Calculations on LaRu2Si2 in #139 (in the LaNi2Si2 lattice) with DFT-PBEsol yield a nearest-neighbor distance averaged over all atoms of 2.493 Å and a mean distance d_avg of the 4 nearest atoms from the Ru site of 2.330 Å.